LaNiIrSnP (P4/nmm)
functional: r2SCAN meta-GGA
formation energy: -0.8 eV/atom

FrRb2SiF7 (P4/mbm)
functional: r2SCAN meta-GGA
formation energy: -3.3 eV/atom

Ti2WZn (P4/mmm)
functional: r2SCAN meta-GGA
formation energy: -0.1 eV/atom

Rb2MgPo2 (Ibam)
functional: r2SCAN+rVV10
formation energy: -1.1 eV/atom

La2CoN (Immm)
functional: r2SCAN+rVV10
formation energy: -0.7 eV/atom

LaYGa2Al2 (P-3m1)
functional: r2SCAN meta-GGA
formation energy: -0.7 eV/atom

InNb3Te3 (P21/m)
functional: r2SCAN+rVV10
formation energy: -0.4 eV/atom

Na2YAcF8 (I-4m2)
functional: r2SCAN meta-GGA
formation energy: -4.0 eV/atom

Sc6CrSb2 (P-62m)
functional: r2SCAN meta-GGA
formation energy: -0.6 eV/atom

Au2InSn2 (P21/m)
functional: r2SCAN meta-GGA
formation energy: -0.1 eV/atom

NaTl2ScCl6 (P21/c)
functional: r2SCAN+rVV10
formation energy: -2.0 eV/atom

Ti2AuC MAX phase
functional: r2SCAN meta-GGA
formation energy: -0.7 eV/atom